Simulation summary

Task: estimate the LAK on r²SCAN geometries result for an O atom (bonded to 2 In and 2 Zn at 1.97 to 2.22 Å) in a-InGaZnO4 (cooling rate 3 K/ps) (defect-free, quenched sample 1) (remark: such values missed their lab check; a learned potential made the glass).
Answer: quadrupole coupling C_Q of ¹⁷O 3.66 MHz